Simulation summary

## MnFe3Co, (010) surface slab, thickness ≈ 8 Å, indices referred to the ordered cell, Pd substituted for the outermost Mn
DFT-r2SCAN results
density of states N(E) averaged over approximately E_F ± 0.2 eV: 0.635 states/eV per atom
spin polarization around the Fermi energy: -57.59 %
largest on-site spin moment: 3.343 Bohr magnetons

## L10 NiFe, Li_Fe, substitution level 1/16
DFT-PBEsol results
density of states N(E) averaged over approximately E_F ± 0.4 eV: 0.839 states/eV per atom
spin polarization around the Fermi energy: -25.64 %
total spin magnetic moment of the cell: 48.15 Bohr magnetons
largest on-site spin moment: 2.669 Bohr magnetons